r²SCAN predicts that ordered Cd0.75Zn0.25Te (Pm) has a ρ of 5.657 g/cm³, an average nearest-neighbour interatomic distance of 2.747 Å, a lattice parameter a of 7.478 Å, a b-axis length of 4.538 Å, a c lattice constant of 7.898 Å and an angle β between the conventional lattice vectors a and c of 90.03 deg.

PBEsol gives LuMg2 (P6_3/mmc) a ρ of 5.018 g/cm³, an average nearest-neighbour interatomic distance of 3.219 Å, a lattice parameter a of 3.264 Å, a c lattice constant of 16.04 Å and an average Lu-site bond length (12 nearest neighbors) of 3.286 Å.

r2SCAN+rVV10 gives ordered PtMoSe0.5Te3.5 (Pm) a ρ of 8.339 g/cm³, an average nearest-neighbour interatomic distance of 2.661 Å, a lattice parameter a of 6.571 Å, a b-axis length of 3.742 Å, a c lattice constant of 12.75 Å and an angle β between the conventional lattice vectors a and c of 99.12 deg.

PBEsol predicts that Al2CoPt (Fm-3m) has a ρ of 9.846 g/cm³, an average nearest-neighbour interatomic distance of 2.565 Å, a lattice parameter a of 5.923 Å and an average Pt-site bond length (8 nearest neighbors) of 2.565 Å.

PBE+D3(BJ) gives ordered GaTe0.5Se0.5 (P3m1) a ρ of 5.265 g/cm³, an average nearest-neighbour interatomic distance of 2.511 Å, a lattice parameter a of 3.934 Å and a c lattice constant of 32.56 Å.

PBE predicts that In2Ga2AsP3 (R3m) has a ρ of 4.577 g/cm³, an average nearest-neighbour interatomic distance of 2.464 Å, a lattice parameter a of 4.091 Å, a c lattice constant of 40.33 Å and an average P-site bond length (4 nearest neighbors) of 2.482 Å.

PBEsol gives LaSi2 (P4132) a ρ of 5.011 g/cm³, an average nearest-neighbour interatomic distance of 2.612 Å, a lattice parameter a of 6.371 Å and an average La-site bond length (8 nearest neighbors) of 3.192 Å. When LaSi2 (I41/amd) is measured, the density is 5.1 g/cm³.

PBE gives ordered Sn0.125Si0.875 (P-43m) a ρ of 2.956 g/cm³, an average nearest-neighbour interatomic distance of 2.415 Å, a lattice parameter a of 5.616 Å and an average Sn-site bond length (4 nearest neighbors) of 2.547 Å.

PBE predicts that Li2PdS2 (Immm) has a ρ of 3.315 g/cm³, an average nearest-neighbour interatomic distance of 2.381 Å, a lattice parameter a of 3.571 Å, a b-axis length of 4.653 Å, a c lattice constant of 11.12 Å and an average S-site bond length (6 nearest neighbors) of 2.446 Å.

LDA gives WO3 (Pm-3m) a ρ of 7.221 g/cm³ and an average nearest-neighbour interatomic distance of 1.882 Å. Measurements on WO3 (P21/c) find a density of 7.16 g/cm³ (crystalline, approximate).

PBE gives AlCo2Ti (P4/mmm) a ρ of 6.405 g/cm³, an average nearest-neighbour interatomic distance of 2.530 Å, a lattice parameter a of 2.939 Å, a c lattice constant of 5.784 Å and an average Ti-site bond length (12 nearest neighbors) of 2.658 Å.

PBE gives GeY2S4 (I-4m2) a ρ of 3.780 g/cm³, an average nearest-neighbour interatomic distance of 2.715 Å, a lattice parameter a of 5.500 Å, a c lattice constant of 11.00 Å and an average Y-site bond length (6 nearest neighbors) of 2.737 Å.

PBE predicts that InP (R-3m) has a ρ of 4.537 g/cm³, an average nearest-neighbour interatomic distance of 2.413 Å, a lattice parameter a of 4.199 Å, a c lattice constant of 20.96 Å and an average In-site bond length (4 nearest neighbors) of 2.667 Å. When InP (F-43m) is measured, the density is 4.784 g/cm³.

PBEsol gives ZrSiO4 (P2_1/c) a ρ of 5.051 g/cm³, an average nearest-neighbour interatomic distance of 1.825 Å, a lattice parameter a of 5.310 Å, a b-axis length of 4.573 Å, a c lattice constant of 5.274 Å and an angle β between the conventional lattice vectors a and c of 109.8 deg. In the lab, ZrSiO4 (zircon, I41/amd) shows a density of 4.6 g/cm³ (pycnometry).

LDA gives Sn2PdAg5 (Pmm2) a ρ of 10.72 g/cm³, an average nearest-neighbour interatomic distance of 2.822 Å, a lattice parameter a of 4.661 Å, a b-axis length of 5.743 Å, a c lattice constant of 5.111 Å and an average Pd-site bond length (12 nearest neighbors) of 2.885 Å.

PBE gives ReTe2 (Pa-3) (+0.8% biaxial strain in the (110) plane) a ρ of 10.26 g/cm³, an average nearest-neighbour interatomic distance of 2.711 Å, a shortest bond length from Te to its first coordination sphere of 2.704 Å, a maximum first-shell Te–neighbour separation r_max of 3.033 Å and an out-of-plane strain ε⊥ for the (110) orientation of -0.587 %. Experimentally, unstrained ReTe2 (orthorhombic, Pbca) has a density of 9.712 g/cm³ (calculated from lattice constants).